Calculated properties

Within PBE0-D3(BJ) on r2SCAN+rVV10 geometries, the reaction Si-Si + HF → Si-F + H-Si of one molecule with one Si-Si bond in H<sub>12</sub>Si<sub>108</sub> model of a-Si:H with 10% H (selected typical bond: 2.36 Å, target Si coordination: 4 Si, leaving Si coordination: 4 Si, angles to the bond at the leaving atom: 88°, 102°, 111°) (remark: the same calculation in r2SCAN+rVV10 missed its lab check on reaction energies; a learned potential made the glass; other bonds change too; some cells of the glass have a lower form) is found to have an energy change on reaction, starting from the free gas and the gas-free glass (negative when favoured) of 0.34 eV.
Within r²SCAN, an In atom (with a share of the trapped electrons; neighbours O at 2.08, 2.09 and 2.18 Å; nearest metal Ga at 2.60 Å; 2.91 Å from the defect) at interstitial H (charge -1; as a hydroxyl; nearest metals Zn at 2.3 Å, In at 2.6 Å, Zn at 2.9 Å, In at 2.9 Å and Ga at 2.9 Å) in a-InGaZnO<sub>4</sub> (low density, 5.53 g/cc) (remark: a learned potential made the glass; metals trap two of the electrons, and in HSE06 such forms are almost never as stable as charge +1) is found to have a s-electron gain inside the atomic sphere vs. the same atom with no defect of 0.17.
A surface Si atom (bonded to 3 Si, and to Cl of the adsorbate; 0.3 Å below the adsorbate-free surface's top heavy atom; one of 2 alike) beside reacted ZrCl4 (split into Cl2Zr (on Si) and 2 × Cl (on Si)) on bare Si(100), with buckled dimers (p(2×2)) (coverage 0.85 per nm²) was studied in r2SCAN on r2SCAN+rVV10 geometries (remark: other products may be lower), where its ground-state Bader charge of Si equals 0.64 e, its QTAIM charge of Si in the presence of the core hole, including the hole's charge equals -0.50 e and its CLS_max − CLS_min for Si 2p3/2 over like atoms (initial state) equals 0.18 eV.
the gas-phase dissociative electron attachment e⁻ + AlH3(NMe3) → AlH2(NMe3)⁻ + H was studied in ωB97M-V//ωB97X-D3(BJ) (remark: not checked against measurements), where its 0 K thermochemical limit for the reaction equals 3.51 eV.
Zirconium on a gallium site at an antiphase domain boundary lying on (110) in GaSb (F-43m, no. 216) (defect charge of +1) was studied in HSE06 on r2SCAN geometries (VASP) (remark: not checked against measurements), where its ΔE<sub>seg</sub> (site adjacent to the fault plane, nearest position, negative = segregation favored) equals 0.446 eV and its E<sub>seg</sub> at the most stable site near the fault, negative for binding equals -0.022 eV.
Within ωB97M-V//ωB97X-D3(BJ), the formation of Mo(SiCl<sub>3</sub>)Cl<sub>4</sub> from MoCl<sub>5</sub> and SiCl<sub>2</sub> via gas-phase insertion (remark: this method missed its lab check on transition metals' reaction enthalpies) is found to have a Δ<sub>r</sub>H(298 K) of -187.5 kJ/mol, a Gibbs free energy of reaction at 100 °C and 1 bar of -119.0 kJ/mol, a Gibbs free energy of reaction at 200 °C and 1 bar of -100.1 kJ/mol, a Gibbs free energy of reaction at 300 °C and 1 bar of -81.4 kJ/mol and a Gibbs free energy of reaction at 400 °C and 1 bar of -62.7 kJ/mol.
Dissolved Co in TiB2 (P6/mmm) (rich limits set by the pure elements or spontaneous vacancies, ignoring other compounds) was studied in optB86b-vdW on r2SCAN geometries (remark: not checked against measurements; may not be converged with the cell's size; this route is in doubt), where its equilibrium interstitial diffusion activation energy Q in the Ti-rich limit, measured from its lowest-energy site equals 4.97 eV and its equilibrium interstitial diffusion activation energy Q in the B-rich limit, measured from its lowest-energy site equals 5.98 eV.
gaseous SiCl2(AsH3) (name: (arsine)dichlorosilicon) was studied in ωB97M-V//ωB97X-D3(BJ), where its Si 3p character of the added electron's orbital in the dissociated anion equals 72 %, its Cl 3p character of the added electron's orbital in the dissociated anion equals 12 %, its H 1s character of the added electron's orbital in the dissociated anion equals 7 %, its proportion of the fragmented anion's extra-electron orbital not accounted for by shells occupied in the isolated atoms equals 5 % and its r.m.s. radius of the captured electron's orbital in the anion after dissociation equals 2.2 Å.
Ru on Cd's site in wurtzite CdS (P63mc) (in the growth that favours it most, with chemical potentials relative to the elements of 0 eV for Ru and -0.46 eV for Cd) was studied in r2SCAN+rVV10 with HSE06 band edges (remark: an unsure finite-size correction; not checked against measurements), where its formation energy at the VBM for charge state +3 equals 1.01 eV.
Within r2SCAN+rVV10, an isolated Ru adatom on Ta(110) under 1.5% biaxial compressive strain (remark: not checked against measurements) is found to have an E<sub>a</sub> for hopping along the fast-diffusion direction of 0.647 eV.
Ar<sub>Co</sub> in CoSi (P2<sub>1</sub>3, no. 198) was studied in r2SCAN + defect scattering theory (remark: not checked against measurements; only the initial slope, as a whole at.% may add far less; may not be converged with the cell's size), where its dilute-limit defect resistivity per at.% equals 1570 μΩ cm per at.%.
Within r²SCAN, ZnO (P63mc) with Nb on 2.08% of the Zn sites (8.8×10²⁰ cm⁻³) (periodic array of neutral dopants, at the undoped r2SCAN lattice, a competing form, site symmetry 3m) (remark: not checked against measurements) is found to have an energy relative to the preferred form with site symmetry m of 0.07 eV, an interatomic distance from Nb averaged over its first nearest neighbors (1NN) of 2.001 Å, a smallest interatomic separation between Nb and its nearest neighbors (NN) of 1.979 Å, a maximum nearest-neighbor (NN) distance d<sub>max</sub> of Nb of 2.065 Å, a displacement of the Nb atom from its ideal lattice site of 0.25 Å and a net magnetic moment per dopant of 1.45 μB.